When PdRh₂Ru (P4/mmm) is calculated with MACE-MPA-0 (machine-learned potential), the ΔHf is 0.02 eV per atom.
We ran r2SCAN+SOC on TiNb₂Zr₃N₆ (P3m1) and found that its volume per atom is 11.2 Å³ per atom.
We ran BEEF-vdW on ordered Mg₀.₂Cd₀.₈S (I4̄m2) and found that its bulk modulus K is 51 GPa.
When AgLaSrSe₃ (Cmcm) is calculated with MACE-MPA-0 (machine-learned potential), the ΔHf is -1.58 eV per atom.